DFT results

RhGeSbO6 (space group P-31c) by r2SCAN shifted to the HSE06 gap => refractive index n (λ → ∞) 2.23, high-frequency relative permittivity 4.97, refractive index n (λ = 589 nm) 2.32, birefringence in the long-wavelength limit 0.048, birefringence value (Δn) at λ = 589 nm 0.036, Abbe number (νd) 16